Calculated properties

Compound	Case	Functional	Remark	Adsorption energy (negative if bound) [eV]
2,4-pentanedione (enol tautomer) on bare Rh(111)	associative (non-dissociative) adsorption at 1.01 nm⁻²	r2SCAN+rVV10	this method missed its lab check	-2.02